At the RPA on r²SCAN's orbitals level, an added lithium atom in amorphous SiOₓ at x = 1.5 (q = +1, mean over supercells) (remark: not checked against measurements; the glass is a bond-switching model; from 1 of 2 cells) shows a barrier change versus r2SCAN for 10 Å migration from the most stable site of 0.01 eV.